Calculations on neutral lithium at an interstitial site (Liᵢ) in TaSi₃C₄ (Amm2) (pure-element reservoirs, 32-atom supercell) with SOGGA (remark: doubtful: it includes the strain energy of another functional's geometry) yield an E_f of 1.0 eV. Calculations on Pb substituting for Bi (7-fold site) in La3HfBi5 (P63/mcm) (5% Pb) with HSE06 yield a N(E) within ~0.4 eV of E_F of 0.263 states/eV per atom.